Computed values

polar o-Hf$_{0.5}$Zr$_{0.5}$O$_{2}$ with 12.5% of the cations replaced by B and 3.12% of the O sites left vacant as compensation (fully relaxed, one Hf$_{14}$Zr$_{14}$B$_{4}$O$_{62}$ special quasirandom structure (SQS), single-domain, x_1 along the long axis and x_3 along P, with P referenced to fluorite) was studied in r2SCAN+rVV10, where its clamped-ion piezoelectric constant e33 equals 0.45 C/m², its internal-strain part of the piezoelectric constant e33 equals -1.40 C/m² and its clamped-ion elastic constant C33 equals 457 GPa.